First-principles data

Formula & System & Method & Remark & Result \\
\hline
gaseous SnCl2(CO)⁻ & doublet, in loosely held pieces, anion of: carbonyldichlorotin & ωB97X-D3(BJ) & - & zero-point energy 0.199 eV; lowest normal-mode frequency (harmonic) 16 cm^-1; maximum harmonic wavenumber ν̃_max 2223 cm^-1 \\
gaseous Zr(NMe2)(OH)⁻ & doublet, anion of: (dimethylamido)(hydroxo)zirconium & ωB97X-D3(BJ) & - & zero-point energy 2.518 eV \\
gaseous NbF5(OH2)⁻ & doublet, anion of: aquapentafluoroniobium & ωB97X-D3(BJ) & - & zero-point energy 0.958 eV \\
gaseous WF2(OH) & name: difluoro(hydroxo)tungsten & ωB97X-D3(BJ) & a ground state's spin is unsure & zero-point energy 0.469 eV; lowest normal-mode frequency (harmonic) 145 cm^-1; maximum harmonic wavenumber ν̃_max 3838 cm^-1 \\
gaseous NI2 & name: nitrogen diiodide & ωB97X-D3(BJ) & - & zero-point energy 0.081 eV \\
gaseous IrMeCl⁻ & singlet, rearranged, anion of: chloro(methyl)iridium & ωB97X-D3(BJ) & a ground state's spin is unsure & zero-point energy 0.865 eV; lowest normal-mode frequency (harmonic) 59 cm^-1; maximum harmonic wavenumber ν̃_max 3009 cm^-1 \\
gaseous PtMe3(OH)⁺ & doublet, rearranged, cation of: hydroxotrimethylplatinum & ωB97X-D3(BJ) & - & zero-point energy 3.451 eV \\
gaseous In(C5Me5)⁻ & doublet, anion of: (pentamethylcyclopentadienyl)indium & ωB97X-D3(BJ) & the ion is at best metastable & zero-point energy 5.975 eV \\
gaseous CF3CH2I & name: 1,1,1-trifluoro-2-iodoethane & ωB97X-D3(BJ) & - & zero-point energy 1.174 eV; lowest normal-mode frequency (harmonic) 83 cm^-1; maximum harmonic wavenumber ν̃_max 3219 cm^-1 \\
gaseous In(OH)2⁻ & singlet, anion of: dihydroxoindium & ωB97X-D3(BJ) & - & zero-point energy 0.670 eV; lowest normal-mode frequency (harmonic) 154 cm^-1; maximum harmonic wavenumber ν̃_max 3878 cm^-1 \\
gaseous SeH(SMe) & name: hydrido(methanethiolato)selenium & ωB97X-D3(BJ) & - & zero-point energy 1.290 eV; lowest normal-mode frequency (harmonic) 171 cm^-1; maximum harmonic wavenumber ν̃_max 3176 cm^-1 \\
gaseous Rh(acac)(chd) & name: (acetylacetonato)(1,3-cyclohexadiene)rhodium & ωB97X-D3(BJ) & - & zero-point energy 6.544 eV \\
gaseous HfH(iPr)3⁺ & doublet, rearranged, cation of: hydridotriisopropylhafnium & ωB97X-D3(BJ) & - & zero-point energy 7.706 eV \\
gaseous c-C4F8O⁺ & doublet, cation of: octafluorotetrahydrofuran & ωB97X-D3(BJ) & - & zero-point energy 1.425 eV \\
gaseous AlHCl⁺ & singlet, cation of: chlorohydridoaluminium & ωB97X-D3(BJ) & - & zero-point energy 0.221 eV \\
gaseous MoMe(CO)2⁻ & triplet, anion of: dicarbonyl(methyl)molybdenum & ωB97X-D3(BJ) & a ground state's spin is unsure & zero-point energy 1.333 eV \\